Within r2SCAN, ordered CdS0.625Te0.375 [P3m1] (remark: doubtful) is found to have a lattice thermal conductivity along the c axis at 300 K of 2.072 W/(m K). Within rev-vdW-DF2, AlSiTe [R-3m] (remark: doubtful: two programs disagree under rev-vdW-DF2) is found to have a lattice thermal conductivity along the c axis at 300 K of 2.288 W/(m K). Within PBEsol, Li2HfF6 (lithium hexafluorohafnate) [P-31m] (remark: doubtful: two programs disagree under PBEsol) is found to have a lattice thermal conductivity along the c axis at 300 K of 3.578 W/(m K). Within r2SCAN+D3(BJ), CdI2-type hafnium disulphide (remark: doubtful: two programs disagree under rev-vdW-DF2) is found to have a lattice thermal conductivity along the c axis at 300 K of 2.950 W/(m K). GeZr3O8 [I-42m] was studied in r2SCAN (remark: doubtful), where its lattice thermal conductivity along the c axis at 300 K equals 4.349 W/(m K). Within PBEsol, Mg3BN3 (magnesium boron nitride) [P4/mmm] (-1% (001) biaxial strain) (remark: doubtful: two programs disagree under PBEsol) is found to have a lattice thermal conductivity along the c axis at 300 K of 12.41 W/(m K). Within PBEsol, Ti2Si3C5 [R3m] (remark: doubtful) is found to have a lattice thermal conductivity along the c axis at 300 K of 27.45 W/(m K). WSeS (tungsten sulfoselenide) [P-3m1] (superlattice with a 4 + 4 repeat) was studied in rVV10 (remark: doubtful), where its lattice thermal conductivity along the c axis at 300 K equals 1.397 W/(m K). Within r2SCAN, AlB2N3 [P3m1] (remark: doubtful: two programs disagree under PBEsol) is found to have a lattice thermal conductivity along the c axis at 300 K of 86.33 W/(m K). Zn3HgCdS5 [R3m] was studied in r2SCAN (remark: doubtful: the k-mesh, or the interpolation on it, may be too coarse), where its lattice thermal conductivity along the c axis at 300 K equals 0.787 W/(m K). Zn7HgS6Te2 [P3m1] (+1% (0001) biaxial strain) was studied in r2SCAN (remark: doubtful), where its lattice thermal conductivity along the c axis at 300 K equals 1.665 W/(m K). Within r2SCAN, Cu2HgSiS4 [I-42m] (remark: doubtful) is found to have a lattice thermal conductivity along the c axis at 300 K of 1.251 W/(m K). Within r2SCAN, HgCdBe2S4 [I-4] (remark: doubtful) is found to have a lattice thermal conductivity along the c axis at 300 K of 3.134 W/(m K). Within PBEsol, ordered Mg0.5Cd0.5O [R3m] (+1.2% (0001) biaxial strain) (remark: doubtful: two programs disagree under PBEsol) is found to have a lattice thermal conductivity along the c axis at 300 K of 13.72 W/(m K). Within r2SCAN, CdBeGe2P4 [I-4] (remark: doubtful) is found to have a lattice thermal conductivity along the c axis at 300 K of 19.35 W/(m K). Y2CN2O2 [P-3m1] was studied in PBEsol (remark: doubtful: two programs disagree under PBEsol), where its lattice thermal conductivity along the c axis at 300 K equals 6.807 W/(m K).